Formula	Case	Method	Remark	Net s spin on the atom (in its PAW sphere) [electrons]	Net p spin on the atom (in its PAW sphere) [electrons]	Net d spin on the atom (in its PAW sphere) [electrons]
amorphous InGaZnO4 (cooled at 270 K/ps)	In atom (neighbours O at 2.13, 2.18, 2.19, 2.21 and 2.22 Å; nearest metal Zn at 3.12 Å; 2.1 Å from the defect) at an O vacancy (charge +1; the missing O was bonded to 1 In, 1 Ga and 2 Zn; nearest metals Ga at 1.8 Å, In at 2.1 Å, Zn at 2.3 Å, Zn at 2.5 Å and In at 3.6 Å)	LAK on r²SCAN geometries	a learned potential made the glass; this form is never the stable one in HSE06	0.022	0.025	0.010